{"formula": "trigonal ordered Ga0.5Al0.5N", "sg": "P3m1", "xc": "DFT (r2SCAN)", "formation energy [eV/atom]": -1.18}
{"formula": "rhombohedral TaSe2 (tantalum diselenide)", "sg": "R-3m", "xc": "PBE+D3(BJ)", "formation energy [eV/atom]": -0.78}
{"formula": "ZrNbO4", "sg": "P21/m", "xc": "DFT-PBE", "remark": "doubtful: it includes the strain energy of another functional's geometry", "formation energy [eV/atom]": -2.83}
{"formula": "hexagonal AsCrCu", "sg": "P-62m", "xc": "DFT (LDA)", "remark": "not the ground state; doubtful: it includes the strain energy of another functional's geometry", "formation energy [eV/atom]": 0.26}
{"formula": "monoclinic HfN8RuZr6", "sg": "P2/m", "xc": "DFT-PBE", "remark": "doubtful: it includes the strain energy of another functional's geometry", "formation energy [eV/atom]": -1.43}
{"formula": "tetragonal CrO6W", "sg": "P4mm", "xc": "DFT-PBE", "formation energy [eV/atom]": -1.79}
{"formula": "InGa2Al3N6", "sg": "Pm", "xc": "revTPSS", "remark": "doubtful: it includes the strain energy of another functional's geometry", "formation energy [eV/atom]": -0.81}
{"formula": "rhombohedral ordered HgSe0.5Te0.5", "sg": "R-3m", "xc": "DFT-PBE", "formation energy [eV/atom]": -0.06}